Computed values

With DFT (r2SCAN), we obtain for the 60 In atoms in amorphous In-Ga-Zn oxide (In:Ga:Zn = 10:1:1) (defect-free, quenched sample 1) (remark: such values missed their lab check, which had only other elements; a learned potential made the glass) a ¹¹⁵In C_Q magnitude averaged over all sites of 191 MHz, a mean absolute ¹¹⁵In quadrupolar coupling constant C_Q over the 30 sites coordinated by 5 O atoms of 199 MHz and a mean absolute ¹¹⁵In quadrupolar coupling constant C_Q over the 29 sites coordinated by 6 O atoms of 176 MHz. Calculations on the 24 In atoms in amorphous InGaZnO<sub>4</sub> generated with a cooling rate of 3 K/ps (pristine, quenched model 7) with r2SCAN with semicore states (remark: such values missed their lab check, which had only other elements; a learned potential made the glass) yield a ¹¹⁵In C_Q magnitude averaged over all sites of 196 MHz, a mean absolute ¹¹⁵In quadrupolar coupling constant C_Q over the 9 sites coordinated by 5 O atoms of 187 MHz and a mean absolute ¹¹⁵In quadrupolar coupling constant C_Q over the 13 sites coordinated by 6 O atoms of 197 MHz.